DFT results

Calculations on the gas-phase dissociative ionization e⁻ + AlBr3(NHMe2) → AlBr2(NHMe2)⁺ + Br + 2 e⁻ with PBE0-D3(BJ)//ωB97X-D3(BJ) (remark: not checked against measurements) yield a minimum energy thermochemically required for the reaction at 0 K of 10.41 eV. With r2SCAN-D4//ωB97X-D3(BJ), we obtain for the gas-phase dissociative electron attachment e⁻ + Zr(OH)2 → Zr(OH) + OH⁻ (remark: not checked against measurements; a ground state's spin is unsure) a minimum energy thermochemically required for the reaction at 0 K of 3.92 eV. With r2SCAN-D4//ωB97X-D3(BJ), we obtain for the gas-phase dissociative ionization e⁻ + Ru(CO)4(SMe2) → Ru(CO)4⁺ + Me2S + 2 e⁻ (remark: not checked against measurements) a minimum energy thermochemically required for the reaction at 0 K of 8.89 eV. With B2GP-PLYP-D3(BJ)//ωB97X-D3(BJ), we obtain for the electron-impact fragmentation of CHFI$_{2}$ gas into the cation CHI$_{2}$⁺ and the atomic anion F⁻ (remark: not checked against measurements) a minimum energy thermochemically required for the reaction at 0 K of 8.68 eV. With B2GP-PLYP-D3(BJ)//ωB97X-D3(BJ), we obtain for gas-phase ion-pair production with cation rearrangement (e⁻ + HfCl$_{3}$(NC$_{4}$H$_{8}$) → HfCl$_{3}$⁻ + NC$_{4}$H$_{8}$⁺ + e⁻) (ligand: pyrrolidino) (remark: not checked against measurements) a minimum energy thermochemically required for the reaction at 0 K of 8.19 eV. With ωB97M-V//ωB97X-D3(BJ), we obtain for the gas-phase dissociative electron attachment e⁻ + MoCl3(PMe3)2 → MoCl3(PMe3)⁻ + PMe3 (remark: not checked against measurements) a minimum energy thermochemically required for the reaction at 0 K of -0.76 eV. Calculations on the gas-phase dissociative electron attachment e⁻ + Mo(iPrCp)2 → Mo(iPrCp)⁻ + iPrCp with PBE0-D3(BJ)//ωB97X-D3(BJ) (remark: not checked against measurements) yield a minimum energy thermochemically required for the reaction at 0 K of 4.45 eV. Calculations on the SnH$_{2}$(CF$_{3}$)⁻ + H dissociation channel of electron attachment to an isolated SnH$_{3}$(CF$_{3}$) molecule with ωB97M-V//ωB97X-D3(BJ) (remark: not checked against measurements) yield a minimum energy thermochemically required for the reaction at 0 K of 0.60 eV. Calculations on the gas-phase dissociative ionization e⁻ + TiCl → Ti + Cl⁺ + 2 e⁻ with CCSD(T)//ωB97X-D3(BJ) (remark: not checked against measurements; a ground state's spin is unsure) yield a minimum energy thermochemically required for the reaction at 0 K of 17.13 eV. With r2SCAN-D4//ωB97X-D3(BJ), we obtain for the gas-phase EI fragmentation GeH$_{3}$(NiPr$_{2}$) + e⁻ → [GeH$_{2}$(NiPr$_{2}$)]⁺ + H + 2e⁻ (remark: not checked against measurements) a minimum energy thermochemically required for the reaction at 0 K of 9.42 eV. Calculations on the gas-phase ion-pair formation e⁻ + ZnBr → Zn⁺ + Br⁻ + e⁻ with ωB97M-V//ωB97X-D3(BJ) (remark: not checked against measurements) yield a minimum energy thermochemically required for the reaction at 0 K of 7.75 eV. With PBE0-D3(BJ)//ωB97X-D3(BJ), we obtain for the AsFBr⁻ + Br dissociation channel of electron attachment to an isolated AsFBr$_{2}$ molecule (remark: not checked against measurements; a ground state's spin is unsure) a minimum energy thermochemically required for the reaction at 0 K of 1.26 eV. With CCSD(T)//ωB97X-D3(BJ), we obtain for the gas-phase dissociative ionization e⁻ + Ti(NEtMe) → Ti⁺ + NEtMe + 2 e⁻ (remark: not checked against measurements; a ground state's spin is unsure) a minimum energy thermochemically required for the reaction at 0 K of 9.91 eV. Calculations on the gas-phase dissociative ionization e⁻ + AlH2(OEt) → AlH2 + OEt⁺ (rearranged) + 2 e⁻ with ωB97M-V//ωB97X-D3(BJ) (remark: not checked against measurements) yield a minimum energy thermochemically required for the reaction at 0 K of 11.22 eV. With r2SCAN-D4//ωB97X-D3(BJ), we obtain for the gas-phase dissociative electron attachment e⁻ + ZrCl2(NEt2) → ZrCl(NEt2)⁻ + Cl (remark: not checked against measurements) a minimum energy thermochemically required for the reaction at 0 K of 4.69 eV. With B2GP-PLYP-D3(BJ)//ωB97X-D3(BJ), we obtain for the gas-phase dissociative electron attachment e⁻ + AlF3(NHMe2) → AlF2(NHMe2)⁻ (as loosely held pieces) + F (remark: not checked against measurements) a minimum energy thermochemically required for the reaction at 0 K of 6.29 eV.